DFT results

Task: estimate the r2SCAN result for an O atom (bonded to 1 Ga and 2 Zn at 1.81 to 1.94 Å) in amorphous InGaZnO_x (In/Ga/Zn molar ratio 1/3/6) (quenched sample no. 6, free of defects) (remark: such values missed their lab check; a learned potential made the glass).
Answer: C_Q(¹⁷O) 4.04 MHz and η_Q 0.36